α-Cl2Hg3S2, arsenic substitutional on sulfur (As(S)), 1 in 8
functional: PBE
energy of substitution: 1.21 eV